First-principles data

formula  space group  system  method  result
rock-salt zirconium nitride  -  (001) biaxial strain, ε = +1.2%  PET-OMAD-S (machine-learned potential)  energy relative to the unstrained cell 5.898 meV/atom; mean in-plane stress, positive in tension 6.496 GPa
ordered Si0.5Ge0.5  P-3m1  (0001) biaxial strain, ε∥ = +3%, ε⊥ = 0  PET-OMat-S (machine-learned potential)  energy relative to the unstrained cell 21.72 meV/atom; mean in-plane stress, positive in tension 4.912 GPa
CsBr2F  P4/mmm  (001) biaxial strain, ε = +1%  PET-OMAD-S (machine-learned potential)  energy relative to the unstrained cell 0.613 meV/atom; mean in-plane stress, positive in tension 0.295 GPa
zinc-blende gallium phosphide  F-43m  (001) biaxial strain, ε∥ = -2.25%, ε⊥ = 0  PET-OMAD-S (machine-learned potential)  energy relative to the unstrained cell 11.89 meV/atom; mean in-plane stress, positive in tension -4.419 GPa
cubic rubidium selenide  -  (001) biaxial strain, ε = +0.75%  SevenNet-0 (machine-learned potential)  energy relative to the unstrained cell 0.402 meV/atom; mean in-plane stress, positive in tension 0.191 GPa
GaBP2  R3m  under uniaxial strain of +4.5% in the [11-20] direction  PET-MAD-S 1.6 (machine-learned potential)  energy relative to the unstrained cell 16.84 meV/atom; uniaxial stress, positive in tension 7.500 GPa
2H-silicon carbide  P6_3mc  (11-20) biaxial strain, ε∥ = +1.6%, ε⊥ = 0  MACE-MPA-0 (machine-learned potential)  energy relative to the unstrained cell 9.319 meV/atom; mean in-plane stress, positive in tension 8.535 GPa
MgAl2O4 spinel  Fd-3m  -2% uniaxial strain along [001]  PET-OMAD-S (machine-learned potential)  energy relative to the unstrained cell 1.832 meV/atom; uniaxial stress, positive in tension -2.964 GPa